DFT results

(110)-oriented Al3CoIrRh surface (space group P4mm), 4.2 Å thick film; HSEsol (remark: doubtful: the k-mesh, or the interpolation on it, may be too coarse); electron work function: 4.87 eV
ordered Hf0.5Zr0.5Ni2Cu3 (space group Immm); MACE-MPA-0 (machine-learned potential); polycrystalline shear wave velocity: 2.686 km/s; elastic Debye temperature θD: 376.8 K
(100)-oriented Br3ClMgRb2 surface (space group Immm), 5.0 Å thick film; HSE12+SOC; valence band maximum below the vacuum level: 6.79 eV
Cd2O3Zn (space group Imm2); r2SCANh; calculated widest band gap in the vicinity of the Fermi level: 0.983 eV; calculated energy of the lowest unoccupied state relative to the highest occupied state: 0.983 eV
manganese carbonate (MnCO3) (space group P2/c); HSE06 hybrid DFT (remark: not the ground state); largest local spin magnetic moment μ_spin: 4.477 Bohr magnetons [experimental value: MnCO3 (calcite, R-3c): ordered moment = 5 μB (for Mn)]
(11-20)-oriented ordered Cd0.25Zn0.75Se0.5Te0.5 surface (space group R3m), 8.4 Å thick film; vdW-DF3-opt1; EA: 4.12 eV
(010)-oriented Hf5Zn surface (space group Cmmm), 19.4 Å thick film; HISS; average DOS within approximately ±0.2 eV of the Fermi level: 0.802 states/eV per atom
Be2ZnTe3 (space group Cc), (010) surface, 18.3 Å film; HSE06 hybrid DFT; γ_surf: 0.36 J/m^2
(100)-oriented FrNa2S4Sb surface (space group I-42m), 11.0 Å thick film; r2SCAN+rVV10; valence band maximum below the vacuum level: 6.04 eV
(110)-oriented Fe4NiPt3 surface (space group P4/mmm), 9.4 Å thick film; DFT-LDA (remark: doubtful: it includes the strain energy of another functional's geometry); γ_surf: 2.94 J/m^2
AlHfPd14 (space group P4/mmm), neutral C_i center, supercell of 32 atoms; HSE06 hybrid DFT; average DOS within approximately ±0.4 eV of the Fermi level: 0.533 states/eV per atom
(100)-oriented Al4Np surface (space group Imma), 8.8 Å thick film; DFT (PBEsol) (remark: not the ground state; doubtful); net magnetization: 0.83 Bohr magnetons per atom
ScHfTe4 (space group P2/m), sheet, 1 layer; r2SCAN+D3(BJ); electron work function: 5.76 eV
RhYZn (space group P31m), neutral Rh_Y center, 27-atom supercell, referenced to the pure elements; r2SCAN+SOC (remark: doubtful: it includes the strain energy of another functional's geometry); formation energy E_f: 2.47 eV
cesium hexafluorobromate (CsBrF6) (space group R-3m), (11-20)-oriented surface, 8.6 Å thick film; r2SCAN meta-GGA; average nearest-neighbour interatomic distance: 2.046 angstrom; slab thickness d between the centres of the outermost atoms: 8.409 angstrom; smallest interatomic separation: 1.876 angstrom
ordered Cs0.5Rb0.5CaH3 (space group Fm-3m); PET-OMat-S+D3(BJ) (machine-learned potential); V/N: 18.5 Å³ per atom
GaSe2TeY4 (space group P2/m), neutral V_Te center, supercell of 32 atoms; DFT (PBEsol); average DOS within approximately ±0.4 eV of the Fermi level: 0.432 states/eV per atom
Au5Pd2Zn (space group Pbam), Pt_Au center (site 3 of 3), substitution level 1/20; MACE-MPA-0 (machine-learned potential); ΔE_sub: 0.11 eV
(100)-oriented Cu3LaP2 surface (space group C2/m), 6.6 Å thick film; DFT (PBEsol); γ_surf: 1.46 J/m^2
Ni3CuAl6 (space group P3m1); r2SCAN meta-GGA; average DOS within approximately ±0.4 eV of the Fermi level: 0.216 states/eV per atom
C2N5Zr7 (space group C2/m), neutral H_i center, 42-atom supercell, referenced to the pure elements; DFT-LDA (remark: doubtful: it includes the strain energy of another functional's geometry); formation energy E_f: 0.60 eV
ordered Mg0.5Zn0.5Sc (space group P4/mmm); r2SCAN+D3(BJ); average DOS within approximately ±0.4 eV of the Fermi level: 0.841 states/eV per atom
(001)-oriented Ag5Au6In surface (space group Immm), 12.2 Å thick film; DFT (PBEsol); γ_surf: 1.20 J/m^2
(001)-oriented Cu4InPd7 surface (space group P-1), 6.6 Å thick film; r2SCAN meta-GGA; average nearest-neighbour interatomic distance: 2.643 angstrom; slab thickness d between the centres of the outermost atoms: 4.581 angstrom; smallest interatomic separation: 2.626 angstrom
sodium chromate (Na2CrO4) (space group I-42m), (100)-oriented surface, 11.0 Å thick film; HSE12s (remark: doubtful: it includes the strain energy of another functional's geometry); γ_surf: 0.28 J/m^2
(110)-oriented B2 uranium arsenide surface, 7.3 Å thick film; r2SCAN+SOC (remark: doubtful: it includes the strain energy of another functional's geometry); γ_surf: 0.90 J/m^2
(110)-oriented CHf4N3 surface (space group P4/mmm), 11.3 Å thick film; r2SCAN+D3(BJ)+SOC; average DOS within approximately ±0.2 eV of the Fermi level: 0.277 states/eV per atom
SrTaNiAs2 (space group F222); r2SCAN meta-GGA; V/N: 20.7 Å³ per atom
(010)-oriented O4SbTl surface (space group Cmmm), 10.8 Å thick film; SOGGA; valence band maximum below the vacuum level: 7.22 eV
LiCaBi (space group Pnma), (100) surface, 7.7 Å film; r2SCAN meta-GGA; γ_surf: 0.81 J/m^2
NbIrCo4 (space group F-43m), neutral Ir-on-Co antisite, 24-atom cell; HSE06 hybrid DFT (remark: doubtful: the run may have ended in a false, metastable or unconverged electronic or spin state); average DOS within approximately ±0.4 eV of the Fermi level: 0.314 states/eV per atom; spin polarization around the Fermi energy: -8.63 %; total magnetization of the cell: 29.66 Bohr magnetons; largest local spin magnetic moment μ_spin: 2.128 Bohr magnetons
NpO5Se (space group P2_1/m), 2D sheet, 1 monolayer; rVV10; EA: 5.67 eV